Calculated properties

Compound; Space group; Case; Functional; Remark; Result
Si₃B₂₂C₄; Cm; -; derived from diffusion Monte Carlo on cohesion (with LDA's fixed nodes) and from the RPA on formation and cohesion (on r2SCAN's orbitals); -; RPA underbinding in the cohesive energy 0.41 eV per atom
MgNiAl₄; I4/mcm; no spin; r2SCAN; -; atomic volume 16.4 Å³/atom
Ag₂MgGeS₄; Pmn2₁; -; HSE06; -; theoretical direct band gap 2.21 eV
WMo₂N₆; P3m1; -; r2SCAN; -; "shear modulus 225 GPa; E-modulus 558 GPa"
(210)-oriented ordered Mg₀.₇₅Zn₀.₂₅S surface; P4̄3m; -; r2SCAN; -; surface formation energy 0.87 J m⁻²
Zn3TeSe2; Imm2; -; HSE06; -; theoretical Eg 2.12 eV
MnAl₂O₅; Cmcm; -; HSE06; -; "largest atom-resolved magnetic moment 2.51 μB; saturation magnetization 0.00 T; energetic preference for ferromagnetism over the lowest-lying alternative ordering -2 meV per magnetic atom"
NdCu3Fe4O12; Im-3; -; a test of r2SCAN+U's magnetic order (no splitting calculated); not an altermagnet; average altermagnetic spin splitting (HSE06) 0.000 eV
Tl₂Sb₂S; R3̄m; -; r2SCAN+rVV10; -; atomic volume 30.6 Å³/atom
HfB₁₂; Fm3̄m; -; r2SCAN; -; ΔEf -0.20 eV per atom
KNaTc₂O₆; Fm3̄m; -; r2SCAN; -; "shear modulus 114 GPa; E-modulus 289 GPa"
Co2VO5; C2/c; -; r2SCAN+U; -; "largest atom-resolved magnetic moment 2.90 μB; saturation magnetization 0.00 T"
MgMn₂Rh₂P₄; P2₁/m; -; r2SCAN+rVV10; -; "largest atom-resolved magnetic moment 2.78 μB; saturation magnetization 0.00 T; magnitude of the spin polarization at the Fermi level 0.00 %; energetic preference for ferromagnetism over the lowest-lying alternative ordering -129 meV per magnetic atom"
NbMn₂Co₃B₃; Pmma; -; r2SCAN; -; theoretical Eg 0.00 eV
MnCo2B2; Cmmm; (041) surface; r2SCAN; -; vacuum work function 4.65 eV
SiN₂O₇; P1̄; -; r2SCAN+rVV10; -; "mass density 2.22 g/cm³; energy relative to competing phases 28 meV/atom; cohesive energy of the solid 4.47 eV per atom"